Computed values

a-SiO2 functionalized with OH at 4.1 groups/nm², Si atom (in C4H13N2Si; bonded to H and 2 N, and to O of the surface) of the adsorbed product of the step O-H* + SiH(NMe2)3 → O-SiH(NMe2)2* + HNMe2, at a coverage of 0.69/nm² | PBEsol ΔSCF on r2SCAN+rVV10 geometries (remark: its lab check passed, but had no case like this; one small patch, and a learned potential made the glass; the surface is metastable, as it has a lower form; the product may have lower forms) | Si 2p3/2 core-level binding energy (CLBE, from the surface's pre-adsorption vacuum level, aligned to one measured peak): 107.11 eV | Si 2p3/2 CLS relative to the substrate component: -1.47 eV
substitutional fluorine impurity (F_O) in low-density (5.24 g cm⁻³) amorphous InGaZnO4 | DD-PBE0 (remark: a learned potential made the glass; not checked against measurements; some of its traps are shallow in r2SCAN, and may ionise in a larger cell) | σ of ε(+1/-1) over sites: 0.19 eV